Calculated properties

* TaSi2 in No. 180, freestanding 0.66-nm-thick (0001)-oriented thin film, 3-monolayer film, J ∥ [11-20], 300 K: PBEsol on rescaled r²SCAN geometries (remark: not checked against measurements) ballistic conductance per width (Fermi level shifted by -0.2 eV) 7.34 G₀/nm, ballistic conductance per width (Fermi level shifted by -0.1 eV) 7.45 G₀/nm, ballistic conductance per width (Fermi level shifted by +0.1 eV) 5.63 G₀/nm, ballistic conductance per width (Fermi level shifted by +0.2 eV) 5.43 G₀/nm
* Pt2Si in No. 139, freestanding 0.61-nm-thick (112)-oriented thin film, 3-monolayer film, J ∥ [1-10], 300 K: PBEsol + non-self-consistent spin-orbit coupling on rescaled r²SCAN geometries (remark: not checked against measurements) ballistic conductance per width (Fermi level shifted by -0.2 eV) 2.46 G₀/nm, ballistic conductance per width (Fermi level shifted by -0.1 eV) 2.33 G₀/nm, ballistic conductance per width (Fermi level shifted by +0.1 eV) 2.79 G₀/nm, ballistic conductance per width (Fermi level shifted by +0.2 eV) 3.56 G₀/nm
* Ir in Fm-3m, free-standing 5.12 nm thick (111) film, 23 atomic layers, 300 K, current along [1-21]: r²SCAN (remark: not checked against measurements) ballistic conductance per width (Fermi level shifted by -0.2 eV) 112 G₀/nm, ballistic conductance per width (Fermi level shifted by -0.1 eV) 109 G₀/nm, ballistic conductance per width (Fermi level shifted by +0.1 eV) 109 G₀/nm, ballistic conductance per width (Fermi level shifted by +0.2 eV) 108 G₀/nm
* CuAl2 in I4/mcm, free-standing 0.8 nm thick (100) film, 8 atomic layers, both faces Al-terminated and cut 1.09 Å above the next Al layer, with 3.5 H atoms/nm² adsorbed in an ordered layer on the top face, 300 K, current along [001]: RPBE on rescaled r²SCAN geometries (remark: not checked against measurements) ballistic conductance per width (Fermi level shifted by -0.2 eV) 7.64 G₀/nm, ballistic conductance per width (Fermi level shifted by -0.1 eV) 7.95 G₀/nm, ballistic conductance per width (Fermi level shifted by +0.1 eV) 7.25 G₀/nm, ballistic conductance per width (Fermi level shifted by +0.2 eV) 7.32 G₀/nm